[PBEsol+DMFT] tetragonal BaMn2Bi2 [I4/mmm]: maximum dynamically screened moment of a d shell in the paramagnetic state = 4.718 Bohr magnetons, largest equal-time local magnetic moment of any d shell = 4.750 Bohr magnetons
[PBEsol+DMFT] CoCuIn3 [P3m1], +1% biaxial strain in the (11-20) plane: maximum dynamically screened moment of a d shell in the paramagnetic state = 0.217 Bohr magnetons, largest equal-time local magnetic moment of any d shell = 1.400 Bohr magnetons, QP mass enhancement = 1.367
[PBEsol+DMFT] MAX-phase Ti2CGe: maximum dynamically screened moment of a d shell in the paramagnetic state = 0.047 Bohr magnetons, largest equal-time local magnetic moment of any d shell = 1.563 Bohr magnetons, QP mass enhancement = 1.104
[PBEsol+DMFT] FeTe [P63/mmc]: maximum dynamically screened moment of a d shell in the paramagnetic state = 2.138 Bohr magnetons, largest equal-time local magnetic moment of any d shell = 2.509 Bohr magnetons
[PBEsol+DMFT] tetragonal Sr2TiGaN [P4/mmm]: maximum dynamically screened moment of a d shell in the paramagnetic state = 1.054 Bohr magnetons, largest equal-time local magnetic moment of any d shell = 1.671 Bohr magnetons, QP mass enhancement = 3.295
[PBEsol+DMFT] C40 CrSi2 [P6222], at 15 GPa: maximum dynamically screened moment of a d shell in the paramagnetic state = 0.028 Bohr magnetons, largest equal-time local magnetic moment of any d shell = 1.777 Bohr magnetons
[PBEsol+DMFT] Sr2Co2OSe2F2 [I4/mmm], at 12 GPa: maximum dynamically screened moment of a d shell in the paramagnetic state = 0.662 Bohr magnetons, largest equal-time local magnetic moment of any d shell = 1.482 Bohr magnetons
[PBEsol+DMFT] tetragonal Pd4PtAg4 [I4/mmm]: maximum dynamically screened moment of a d shell in the paramagnetic state = 0.037 Bohr magnetons, largest equal-time local magnetic moment of any d shell = 0.645 Bohr magnetons, QP mass enhancement = 1.044
[PBEsol+DMFT] rhombohedral La2InFeO6 [R-3] (remark: not the ground state): maximum dynamically screened moment of a d shell in the paramagnetic state = 4.687 Bohr magnetons, largest equal-time local magnetic moment of any d shell = 4.717 Bohr magnetons
[PBEsol+DMFT] monoclinic TlInTi2O7 [C2]: maximum dynamically screened moment of a d shell in the paramagnetic state = 0.026 Bohr magnetons, largest equal-time local magnetic moment of any d shell = 1.194 Bohr magnetons
[PBEsol+DMFT] cubic ordered Ba0.5Sr0.5FeO3 [Fm-3m]: maximum dynamically screened moment of a d shell in the paramagnetic state = 3.709 Bohr magnetons, largest equal-time local magnetic moment of any d shell = 3.877 Bohr magnetons
[PBEsol+DMFT] tetragonal Fe2Al [I4/mmm]: maximum dynamically screened moment of a d shell in the paramagnetic state = 1.116 Bohr magnetons, largest equal-time local magnetic moment of any d shell = 2.014 Bohr magnetons, QP mass enhancement = 2.845
[PBEsol+DMFT] CsCl-type CoSi [Pm-3m], uniaxial strain ε = +1% along [001]: maximum dynamically screened moment of a d shell in the paramagnetic state = 0.254 Bohr magnetons, largest equal-time local magnetic moment of any d shell = 1.311 Bohr magnetons, QP mass enhancement = 1.438
[PBEsol+DMFT] trigonal V2PdAsS4 [P-3m1]: maximum dynamically screened moment of a d shell in the paramagnetic state = 0.220 Bohr magnetons, largest equal-time local magnetic moment of any d shell = 1.807 Bohr magnetons, QP mass enhancement = 1.279
[PBEsol+DMFT] AlB2-type VB2 [P6/mmm]: maximum dynamically screened moment of a d shell in the paramagnetic state = 0.109 Bohr magnetons, largest equal-time local magnetic moment of any d shell = 1.762 Bohr magnetons, QP mass enhancement = 1.183
[PBEsol+DMFT] hexagonal Hf6NiGe2 [P-62m]: maximum dynamically screened moment of a d shell in the paramagnetic state = 0.031 Bohr magnetons, largest equal-time local magnetic moment of any d shell = 1.073 Bohr magnetons, QP mass enhancement = 1.016